1. bare Ru(0001), reaction [C2H3O2]* + Ru(cymene)(chd) → [C2H3O2]Ru(cymene)* + chd (Ru(cymene)(chd) = (1,3-cyclohexadiene)(p-cymene)ruthenium) at a full inhibitor layer of acetic acid (bound by AcOH → C2H3O2* + ½ H2; 7.6 per nm²), 1.57 nm² cell: r2SCAN+rVV10 (remark: not checked against measurements; a spectator ligand has slipped on or left its metal) reaction energy from the separated reactants to the separated products 2.96 eV
2. reaction C2* → 2 C* on Mo(110) precovered with 10.7 O per nm², supercell area of 1.12 nm²: r2SCAN+rVV10//rev-vdW-DF2 (remark: not checked against measurements; the layer rearranges into a higher form than its reference, and a lower one may exist; the layer has a lower arrangement that the search missed) reaction energy for separately adsorbed reactants and products -1.60 eV